DFT results

Compound, Space group, Case, Functional, Remark, Result
amorphous In-Ga-Zn oxide (In:Ga:Zn = 1:1:4), -, "O atom (bonded to 1 Ga and 3 Zn at 1.86 to 2.10 Å), defect-free, quenched sample 5", HSE06 on r²SCAN geometries, such values missed their lab check; a learned potential made the glass, electric quadrupole coupling constant C_Q of the O-17 nucleus 4.34 MHz
"amorphous multicomponent oxide with In, Ga and Zn cations in a mole ratio of 1:4:1", -, "O atom (bonded to 2 In and 1 Ga; 3.35 Å from the defect) at an O vacancy with one H 2.0 Å away (charge -1; as H on metal; the missing O was bonded to 1 In and 2 Ga; the metals nearest to the vacant site are Ga at 1.5 Å, In at 1.6 Å, Ga at 2.3 Å, Ga at 3.3 Å and Zn at 3.6 Å)", HSE06 on r²SCAN geometries, "such values missed their lab check; a learned potential made the glass; metals trap two of the electrons, and in HSE06 such forms are almost never as stable as charge +1", electric quadrupole coupling constant C_Q of the O-17 nucleus 5.86 MHz
zinc-blende ZnSe, F-43m, Mo on Zn's site, DD-RSH-CAM, -, "nearest-neighbor Mo-Se distance (charge state +2) 2.43 angstrom; Δr(Mo) from the lattice site, q = +2 0.07 angstrom; nearest-neighbor Mo-Se distance (charge state +1) 2.47 angstrom; Δr(Mo) from the lattice site, q = +1 0.13 angstrom; nearest-neighbor Mo-Se distance (charge state -1) 2.56 angstrom; Δr(Mo) from the lattice site, q = -1 0.20 angstrom"
4H-SiC, -, "Si on the C site complexed with As substituting for Si, 4H polytype, charge 0, spin 1/2, on the hexagonal site of C and the quasi-cubic site of Si, about Cs symmetry, nucleus: C with 4 Si at 1.89 Å, 3.56 Å from the atom with the most spin, mean of 2 alike", r²SCAN on HSE06 geometries, this charge is never the stable one; in a test radical the isotropic part was over 25% off the all-electron value, A_iso(¹³C) 26.7 MHz; anisotropic ¹³C HFC A_aniso (A∥ = A_iso + 2A_aniso) 0.19 MHz
the reaction Mo((CH3)3CN)2(N(CH3)2)2* → Mo(CH3C(CH2)(CH3)N)((CH3)3CN)(N(CH3)2)2* + H* on Si-terminated tetragonal MoSi2(112) precovered with 4.8 Cl per nm², -, 1.65 nm² cell, harmonic transition-state theory on RPBE//rev-vdW-DF2, "the surface itself rearranges; the layer rearranges into a higher form than its reference, and a lower one may exist; may be too fast, as any rise to the separated fragments isn't counted", "base-10 logarithm of the reaction probability per incident gas molecule at 300 °C, if not blocked by the layer -56.2"
rutile (TiO2), -, "Ir substituting for Ti, charge +1, spin 1, about D2h symmetry, nucleus: Ir with 6 O at 1.91 to 1.97 Å, part of the defect and with the most spin", r²SCAN on HSE06 geometries, -, net unpaired spin inside the atomic Voronoi polyhedron 1.072 electrons
polar o-phase (Pca21) HfO2 containing uncompensated O vacancies at a site concentration of 3.12%, -, "(001) film at -2% biaxial strain, Hf32O62 cell, uniform polarization reversal with the polar and spacer layers swapping roles", r2SCAN, the same calculation in r2SCAN+rVV10 missed its lab check; real films switch at far lower fields, "Ec (intrinsic, max. path slope, forward) 19.6 MV/cm; ideal coercive field from the steepest point of the switching energy profile, backward 16.2 MV/cm"
monoclinic ZrO2, P21/c, "Si substituting for Zr complexed with Si substituting for Zr, charge -1, spin 1/2, about C1 symmetry, nucleus: Zr with 7 O at 2.03 to 2.31 Å, 5.79 Å from the atom with the most spin", PBEsol on HSE06 geometries, not checked against measurements; this charge is never the stable one, CQ(⁹¹Zr) -26.2 MHz